Computed values

Within r²SCAN, Ti migration by the vacancy mechanism in TaN in P-6m2 (on Ta's site, paired with a vacancy of Ta) is found to have a Q_Bader(Ti), lowest-energy state of 1.62 e, a magnetic moment of Ti in the lowest-energy state of 0.08 μB, a relaxation volume in the lowest-energy state of -5.9 Å³, a shortest Ti-N distance in the lowest-energy state of 2.19 Å and a shortest Ti-Ta distance in the lowest-energy state of 2.81 Å.